Computed values

crystal	space group	system	functional	result	experiment
LuB2C2	No. 127	-	r2SCAN meta-GGA	net magnetization 0.0 μB/atom	-
thallium silver sulfide TlAg47S24	No. 6	(101) surface, another cut	r2SCAN meta-GGA	γ_surf 0.3 J/m2	-
ordered Mg0.8Cd0.2Te(211)	No. 82	-	r2SCAN+rVV10	γ_surf 0.6 J/m2	-
Ta2Mo3Te10	C2/m	-	r2SCAN+D4	enthalpy of formation -0.3 eV/atom	-
RbSr6N12	I4/mmm	-	r2SCAN+rVV10	net magnetization 0.0 μB/atom	-
cadmium tin oxide CdSn2O5	No. 63	-	HSE06 hybrid DFT	net magnetization 0.0 μB/atom	-
tricopper diborate	No. 82	-	r2SCAN+U+rVV10	computed direct band gap 1.99 eV	Cu3(BO3)2 (P-1): band gap = 2.81 eV
Ba4AgSc2O7Br2	No. 107	-	r2SCAN+rVV10	net magnetization 0.0 μB/atom	-
Zr2(OH)2C	No. 166	-	r2SCAN+D4	V/N 10 Å³ per atom	-
Fe2Co3Al	P-3m1	-	r2SCAN meta-GGA	density 7.66 g cm⁻³; cohesive energy E_c 4.86 eV/atom; density of states at the Fermi level 0.151 per eV per atom	-
CaY2ScAl3HfO12	No. 73	-	r2SCAN meta-GGA	V/N 12 Å³ per atom	-
Zr4W3Re5	Amm2	(113) surface	r2SCAN meta-GGA	γ_surf 3.1 J/m2	-
ordered Ga0.8Al0.2N	No. 115	-	r2SCAN+rVV10	modulus of rigidity (G) 116 GPa; modulus of elasticity 291 GPa	-
sodium copper aluminum silicide NaCuAl2Si	No. 139	-	r2SCAN meta-GGA	V/N 17 Å³ per atom	-
La8AuGaAl6O24	P-1	-	r2SCANh	net magnetization 0.0 μB/atom	-
rhodium niobium oxide RhNbO4	No. 109	-	r2SCAN meta-GGA	modulus of rigidity (G) 89 GPa; modulus of elasticity 238 GPa	-